Calculated properties

HISS run on an O vacancy near the interface of amorphous HfO2 on amorphous In3GaZn2O8, 0.5 Å into the amorphous In3GaZn2O8 from interface 1, at a site bonded to 1 Ga + 1 Hf + 1 Zn, Fermi level at the VBM of amorphous In3GaZn2O8, against O2 molecules (remark: one site in one model; a lower structure may be missing; not checked against measurements) finished: defect formation energy E_f for q = +2 = -0.56 eV
RPBE//rev-vdW-DF2 run on CH2C(O)CHC(CH)O adsorbed on Rh(111) (remark: the same calculation in rev-vdW-DF2 missed its lab check) finished: formation energy taking CH4(g), H2O(g) and H2(g) as reference states = 7.88 eV